| Formula | System | Functional | Remark | Result |
|---|---|---|---|---|
| clean monoclinic HfO2(-111) | ordered monolayer of the carboxylic acid C7H6O2 (R-COOH → RCOO* + H*, R = phenyl, H* on a surface anion) | r²SCAN+rVV10 on rev-vdW-DF2 geometries | not checked against measurements; a small difference, which magnifies errors | energy change per molecule added on taking the packing density from 2.29 to 4.58 per nm² (negative if energy is released) -2.2 eV |
| bare Cu(111) | ordered monolayer of the phosphonic acid C6H7O3P (R-PO(OH)2 → RPO3* + H2, R = phenyl) | optB88-vdW on rev-vdW-DF2 geometries | not checked against measurements; a small difference, which magnifies errors | energy change per molecule added on taking the packing density from 3.64 to 4.55 per nm² (negative if energy is released) -3.6 eV |
| a-SiO2 with a surface OH coverage of 4.1 per nm² | inhibitor layer of isopropanol (bound by iPrOH → C3H7O* + H*, opening a bond of the surface), 1.45 nm² supercell | ωB97M-V//r²SCAN+rVV10 | r2SCAN+rVV10 missed its lab check on layers' densities and losses; one more molecule would fit; one patch of a glass that a learned potential made; sensitive to the site; the slab has a lower form; this layer may not form | mean reaction energy of the molecules added between 0.7 and 1.4 per nm² -1.18 eV; mean reaction energy of the molecules added between 1.4 and 2.1 per nm² -0.47 eV |
| a-Al2O3 with a surface OH coverage of 7.2 per nm² | inhibitor layer of butylphosphonic acid (bound by BuPO3H2 + OH* → PC4H10O3* + H2O), 1.11 nm² supercell | HSE06-D3(BJ)//r²SCAN+rVV10 | r2SCAN+rVV10 missed its lab check on layers' densities and losses; one patch of a glass that a learned potential made; the slab has a lower form | mean reaction energy of the molecules added between 0 and 0.9 per nm² -1.79 eV; mean reaction energy of the molecules added between 0.9 and 1.8 per nm² -1.68 eV; mean reaction energy of the molecules added between 1.8 and 2.7 per nm² -1.60 eV; mean reaction energy of the molecules added between 2.7 and 3.6 per nm² -0.70 eV; mean reaction energy of the molecules added between 3.6 and 4.5 per nm² -0.97 eV; mean reaction energy of the molecules added between 4.5 and 5.4 per nm² -1.06 eV |